Computed values

| Compound | System | Method | Remark | Result |
|---|---|---|---|---|
| amorphous HfO2 with 6.7 OH per nm², carrying the product of O-H* + Ru(EtCp)(dmpd) → O-Ru(EtCp)* + Hdmpd | reaction Ru(EtCp)* + H2 → RuH* + EtCpH, 1.19 nm² cell | ωB97M-V//r2SCAN+rVV10 | not checked against measurements; from a constrained structure, not a true saddle; one patch of a glass that a learned potential made; the reference surface relaxed to a lower form | activation barrier (from the adsorbed state) 0.87 eV; transition-state energy (relative to the separated reactants) 0.65 eV |
| clean (0001) surface of ruthenium | reaction Hf(OtBu)4 → Hf(OtBu)3* + OtBu* (Hf(OtBu)4 = tetrakis(tert-butoxo)hafnium) at a full inhibitor layer of (dimethylamino)trimethylsilane (bound by SiMe3(NMe2) → SiC5H14N* + ½ H2; 1.9 per nm²), surface cell area 1.57 nm² | r2SCAN+rVV10 | not checked against measurements; from a constrained structure, not a true saddle; the inhibitors move aside, over an unknown barrier | activation barrier (from the adsorbed state) 3.31 eV |
| TiN(111), with a full layer of O in the places of the next N, and H on one O in three, carrying the product of O-H* + Mo(MeCp)(CO)2(NO) → O-Mo(CO)2(NO)* + MeCpH | reaction Mo(CO)2(NO)* + H2 → Mo(CO)(NO)(H2)* + CO, surface cell area 0.93 nm² | r2SCAN+rVV10 | not checked against measurements; a higher saddle may lie on the way | activation barrier (from the adsorbed state) 1.53 eV; transition-state energy (relative to the separated reactants) 1.42 eV |
| a-MoO3 surface (4.1 OH nm⁻²) representing the native oxide of molybdenum | reaction O-H* + Hf(MeCp)2Me2 → O-Hf(MeCp)2Me* + CH4 (Hf(MeCp)2Me2 = dimethylbis(methylcyclopentadienyl)hafnium), surface cell area 1.46 nm² | optB88-vdW//r2SCAN+rVV10 | r2SCAN+rVV10 missed its lab check on barriers; from a constrained structure, not a true saddle; one patch of a glass that a learned potential made | activation barrier (from the adsorbed state) 0.41 eV; transition-state energy (relative to the separated reactants) -0.74 eV |
| model of the native oxide film on cobalt, wurtzite CoO(0001) with bridging OH at a surface density of 5.7 nm⁻² | reaction Hf(NO3)4 → Hf(NO3)3* + NO3*, surface cell area 1.40 nm² | optB88-vdW//r2SCAN+rVV10 | r2SCAN+rVV10 missed its lab check on barriers; a lower path may exist; includes a rearrangement of the surface; the adsorbed molecule has a nearly broken bond; this method nearly closes the oxide's gap | activation barrier (from the adsorbed state) 0.82 eV |
| Si0.5Ge0.5(100)(2×1) at 1 ML H coverage (one H on each dimer atom) | reaction Si-H* + PH2(tBu) → Si-PH(tBu)* + H2 (PH2(tBu) = (tert-butyl)phosphine), surface cell area 1.22 nm² | optB88-vdW//r2SCAN+rVV10 | r2SCAN+rVV10 missed its lab check on barriers; one random arrangement of the alloy | activation barrier (from the adsorbed state) 1.86 eV; transition-state energy (relative to the separated reactants) 1.39 eV |
| amorphous WO3 with 4.1 OH per nm² (a model of tungsten's native oxide), carrying the product of Ru(PhEt)(Et-chd) → Ru(PhEt)* + Et-chd | reaction Ru(PhEt)* + H2 → Ru(H2)* + PhEt, 1.46 nm² cell | r2SCAN+rVV10 | not checked against measurements; a lower path may exist; a spin crossing wasn't calculated; one patch of a glass that a learned potential made; the precursor's own reaction is doubtful; the products lie above the transition state; the saddle covers only an earlier part of the step | activation barrier (from the adsorbed state) 0.58 eV; transition-state energy (relative to the separated reactants) 0.47 eV |
| clean (110) surface of molybdenum | reaction MoCl5 → MoCl5* (between the inhibitors) at a full inhibitor layer of hexanethiol (bound by HexSH → C6H13S* + ½ H2; 5.9 per nm²), less one molecule per cell,, surface cell area 1.54 nm² | r2SCAN+rVV10 | not checked against measurements; the adsorbed precursor is ionized, so this holds only at about one per cell; the inhibitors move aside, over an unknown barrier; the reference layer relaxed to a lower form; the top may be a constrained point on the way into the layer | activation barrier (from the adsorbed state) 0.59 eV |